{"formula": "La2PtSi", "sg": "P21/m", "xc": "PBEsol", "average nearest-neighbor distance around La (CN = 7) [angstrom]": 3.159}
{"formula": "Ca₂LaYIr₂Zn₂", "sg": "C2", "xc": "r2SCAN", "average nearest-neighbor distance around La (CN = 7) [angstrom]": 3.088, "average nearest-neighbor distance around Y (CN = 7) [angstrom]": 3.033}